InN in P6₃mc, γ-line for a rigid shift of 1/3[11̄00] on the (0001) plane, glide set, n = 2×10²⁰ cm⁻³
functional: r²SCAN
remark: not checked against measurements
γus (normal relaxation only): 1452 mJ/m²
normalized displacement at the GSFE curve maximum, with atoms relaxed only normal to the fault plane: 0.5
τ_max (relaxed only along the normal): 22.69 GPa
γ-surface energy at the full slip vector, atoms relaxed only perpendicular to the slip plane: 82.1 mJ/m²

perfect crystal of bcc Mo, uniaxial extension normal to (111), 0 K, transverse dimensions held constant, no shearing, minimal periodic cell forbids slip, + = tension
functional: RPBE
normal stress at 18% elongation: 34.7 GPa
normal stress at 21% elongation: 36.8 GPa
normal stress at 24% elongation: 38.4 GPa
normal stress at 27% elongation: 39.7 GPa
normal stress at 30% elongation: 40.3 GPa
normal stress at 31.5% elongation: 40.3 GPa

intermediate in the aqueous oxidation of the Si-Si bond of Si(SiH3)(OH)2-SiH3 (a cluster model of silicon) by H2O2 with H3O⁺, 3 further explicit waters, etchant at 1 mol/L, its parts already together, multistep oxidation; at this point: adduct
functional: ωB97M-V/SMD//B3LYP-D4
Si(central)–Si(leaving) Wiberg index: 0.94
intrinsic atomic orbital partial charge on the central silicon atom: 1.00 e
leaving-silicon IAO charge: 0.37 e

CsCl-type AlRh, cell and coordinates from the r²SCAN meta-GGA
functional: r²SCAN
ρ₀λ product (constant mean free path approximation): 17.3 ×10⁻¹⁶ Ω m²

silicon-rich amorphous SiN:H network in which H makes up 13% of the atoms (Si₅₂N₅₆H₁₆ cell), reaction Si-N + H2O → Si-OH + H-N of one molecule with one Si-N bond, at one 1.73 Å bond picked as typical, with the attacked Si bonded to 1 H, 2 N and 1 Si, and the leaving N to 3 Si at angles of 108° and 127° to the bond
functional: r²SCAN+rVV10
remark: this method missed its lab check on reaction energies; the glass is a bond-switching model; the attacked bond doesn't fully break
ΔG of reaction at 25 °C, 1 bar per gas: 1.00 eV
ΔG of reaction at 400 °C, 1 bar per gas: 1.62 eV
ΔG of reaction at 900 °C, 1 bar per gas: 2.42 eV

Cu in Fm3̄m, (111)[112̄] shear at a constant hydrostatic pressure of 4 GPa, other stress components relaxed, stress and strain relative to the hydrostatic state
functional: r²SCAN
Cu–Cu distance for the most elongated Cu–Cu neighbor pair under 14% shear strain: 2.657 Å
Cu–Cu distance for the most elongated Cu–Cu neighbor pair under 15.8% shear strain: 2.676 Å
Cu–Cu distance for the most elongated Cu–Cu neighbor pair under 17.5% shear strain: 2.695 Å

β-Si₃N₄(0001) with surface group densities of 6.0 nm⁻² for NH₂ and 6.0 nm⁻² for NH, etch step (*N)2(*NH)Si(SH) + H2O(g) → (*N)2(*NH)Si(OH) + H2S(g) (H2O replacing SH), cell area 1.50 nm²
functional: r²SCAN+rVV10
remark: charges from the smooth valence density
Bader charge QB (reacting Si, TS): 2.99 e
Bader charge QB (reacting S, TS): -0.56 e
Bader charge QB (reacting O, TS): -1.43 e
Bader charge QB (reacting H, TS): 0.65 e

N on O's site in amorphous In-Ga oxide (In:Ga = 1:2), at an O site originally bonded to Ga at 1.84 Å, In at 2.11 Å, In at 2.19 Å, Fermi level at the conduction band minimum, against ½N2 and ½O2
functional: HSE06
remark: a learned potential made the glass; not checked against measurements, and a related check on crystals missed; one site in one model
ΔEf (charge -1): 3.53 eV

CdTe in F4̄3m, [110] tensile deformation with full transverse and shear relaxation
functional: r²SCAN
Cauchy stress at 26.2% tensile strain: 4.84 GPa
Cauchy stress at 27.5% tensile strain: 4.72 GPa

Gd-doped wurtzite GaN with Gd on 16.7% of cation sites, (0001) film, εxx = εyy = -3%, single SQS cell (Ga₄₀Gd₈N₄₈), lowest unconstrained switching pathway found, 48 f.u. switched
functional: r²SCAN+rVV10
remark: 4f levels left out
volume per cation site (TS): 24.27 Å³
(c/a)_TS: 1.724
theoretical E_gap (at the transition state): 2.03 eV

gaseous LaOF, name: fluorooxolanthanum
functional: binary-encounter-Bethe (BEB) theory on Hartree-Fock orbitals with an ωB97M-V threshold
remark: not checked against measurements; Hartree-Fock's electronic state may differ from DFT's
electron collisional ionisation rate coefficient in a Maxwellian plasma with kT_e = 2 eV: 3.2e-16 m³/s
electron collisional ionisation rate coefficient in a Maxwellian plasma with kT_e = 3 eV: 2.2e-15 m³/s
electron collisional ionisation rate coefficient in a Maxwellian plasma with kT_e = 5 eV: 1.2e-14 m³/s
electron collisional ionisation rate coefficient in a Maxwellian plasma with kT_e = 10 eV: 5.7e-14 m³/s

gas-phase electron-impact dissociative ionization S₃ + e⁻ → S⁺ + S₂ + 2e⁻, parent molecule: trisulfur
functional: r²SCAN-D4//ωB97X-D3(BJ)
remark: not checked against measurements
0 K thermochemical limit for the reaction: 13.04 eV

amorphous In-Zn oxide (In:Zn = 1:3), Zn atom (bonded to 4 O and 1 H; to 5 O without the defect; 1.73 Å from the defect) at an O vacancy holding two H (charge +2; as one H on metal and a hydroxyl; the missing O was bonded to 2 In and 2 Zn; nearest metals Zn at 1.8 Å, Zn at 2.3 Å, In at 2.5 Å, In at 2.6 Å and Zn at 2.8 Å)
functional: HSE06 on r²SCAN geometries
remark: such values missed their lab check; a learned potential made the glass
nuclear quadrupole coupling constant C_Q of ⁶⁷Zn: 15.0 MHz

CoMo₂B₂ in Immm, monocrystalline with (011) top facet, current flow along [100], zero surface specularity
functional: r²SCAN + a Boltzmann size-effect model
remark: not checked against measurements; its bulk resistivity comes from a calculation that missed its lab check
295 K resistivity of a square nanowire, 5 nm × 5 nm cross-section: 40.4 uOhm cm
295 K resistivity of a square nanowire, 10 nm × 10 nm cross-section: 30.2 uOhm cm
295 K resistivity of a square nanowire, 20 nm × 20 nm cross-section: 25.1 uOhm cm

gas-phase reaction GaCl2(OAc) → GaCl2 + OAc
functional: PBE0-D3(BJ)
shortest Ga-O bond length to the leaving ligand in the reactant: 1.968 Å
maximum Ga-O distance to the leaving ligand in the reactant: 1.972 Å
total WMBO to the leaving ligand: 0.84
q_Bader(LG), reactant (LG = leaving group): -0.62 e
De to unrelaxed fragments: 443 kJ mol⁻¹

amorphous In-Ga-Zn-O (In:Ga:Zn = 3:1:2), Ga atom (bonded to 4 O at 1.83 to 1.86 Å), pristine structure from quench run 1
functional: r²SCAN
remark: such values missed their lab check; a learned potential made the glass
NQCC C_Q for Ga-71: -11.0 MHz
asymmetry parameter of the nuclear quadrupole interaction: 0.50